First-principles data

monoclinic CoGeIrSi(001) in P21, no. 4, 14.3 Å film | PBE | mean distance to the closest neighbouring atom: 2.368 angstrom | extent of the slab's atomic coordinates along the surface normal: 13.75 angstrom | shortest interatomic distance d_min: 2.247 angstrom
CuInO2 in P3m1, (11-20) surface, 7.0 Å film | PBE | mean distance to the closest neighbouring atom: 1.987 angstrom | extent of the slab's atomic coordinates along the surface normal: 5.610 angstrom | shortest interatomic distance d_min: 1.858 angstrom
rhombohedral AgF4Y(11-20) in R-3m, no. 166, 4.0 Å film | PBE | mean distance to the closest neighbouring atom: 2.203 angstrom | extent of the slab's atomic coordinates along the surface normal: 2.517 angstrom | shortest interatomic distance d_min: 2.170 angstrom
rhombohedral ordered Mg0.4Cd0.6Te(11-20) in R3m, no. 160, 9.2 Å film | PBEsol | mean distance to the closest neighbouring atom: 2.757 angstrom | extent of the slab's atomic coordinates along the surface normal: 7.402 angstrom | shortest interatomic distance d_min: 2.741 angstrom
hexagonal AgLi2P(0001) in P63/mmc, no. 194, 7.7 Å film | PBE | mean distance to the closest neighbouring atom: 2.519 angstrom | extent of the slab's atomic coordinates along the surface normal: 6.130 angstrom | shortest interatomic distance d_min: 2.518 angstrom
rhombohedral FePd(11-20) in R-3m, no. 166, 5.3 Å film | PBEsol | mean distance to the closest neighbouring atom: 2.488 angstrom | extent of the slab's atomic coordinates along the surface normal: 4.029 angstrom | shortest interatomic distance d_min: 2.409 angstrom
orthorhombic BaGe5(110) in Imma, no. 74, 6.3 Å film | PBEsol | mean distance to the closest neighbouring atom: 2.684 angstrom | extent of the slab's atomic coordinates along the surface normal: 5.783 angstrom | shortest interatomic distance d_min: 2.512 angstrom
tetragonal CoNi2Si6(100) in I4/mmm, no. 139, 3.8 Å film | PBE | mean distance to the closest neighbouring atom: 2.278 angstrom | extent of the slab's atomic coordinates along the surface normal: 2.822 angstrom | shortest interatomic distance d_min: 2.216 angstrom
cubic AlFe2Si(110) in Fm-3m, no. 225, 7.9 Å film | PBEsol (remark: doubtful) | mean distance to the closest neighbouring atom: 2.388 angstrom | extent of the slab's atomic coordinates along the surface normal: 6.325 angstrom | shortest interatomic distance d_min: 2.373 angstrom
CuInSe2 in P3m1, (11-20) surface, 4.1 Å film | PBEsol | mean distance to the closest neighbouring atom: 2.385 angstrom | extent of the slab's atomic coordinates along the surface normal: 2.635 angstrom | shortest interatomic distance d_min: 2.316 angstrom
C40 Ge2Ta(0001), 11.2 Å film | PBEsol (remark: doubtful: the cell's symmetry or starting geometry may have kept it from a lower structure) | mean distance to the closest neighbouring atom: 2.603 angstrom | shortest interatomic distance d_min: 2.551 angstrom
orthorhombic Si2V(001) in Fddd, no. 70, 10.4 Å film | LDA | mean distance to the closest neighbouring atom: 2.428 angstrom | extent of the slab's atomic coordinates along the surface normal: 8.463 angstrom | shortest interatomic distance d_min: 2.376 angstrom
orthorhombic MoNb(100) in Cmmm, no. 65, 6.5 Å film | PBE | mean distance to the closest neighbouring atom: 2.650 angstrom | extent of the slab's atomic coordinates along the surface normal: 4.761 angstrom | shortest interatomic distance d_min: 2.628 angstrom
rhombohedral Al3Cu(010) in R-3m, no. 166, 4.2 Å film | PBEsol | mean distance to the closest neighbouring atom: 2.622 angstrom | extent of the slab's atomic coordinates along the surface normal: 2.866 angstrom | shortest interatomic distance d_min: 2.441 angstrom
trigonal N3Nb2Si(10-10) in P-3m1, no. 164, 7.4 Å film | PBE | mean distance to the closest neighbouring atom: 1.924 angstrom | extent of the slab's atomic coordinates along the surface normal: 6.400 angstrom | shortest interatomic distance d_min: 1.787 angstrom
Mg2CdZnO4 in R3m, (11-20) surface, 6.2 Å film | PBE | mean distance to the closest neighbouring atom: 2.003 angstrom | extent of the slab's atomic coordinates along the surface normal: 5.049 angstrom | shortest interatomic distance d_min: 1.900 angstrom